Computed values

MnFe8Ru3Pd4 in No. 99; MACE-MPA-0 (machine-learned potential) (remark: without LO-TO splitting); highest phonon wavenumber at q = 0 (without LO–TO splitting): 221 cm⁻¹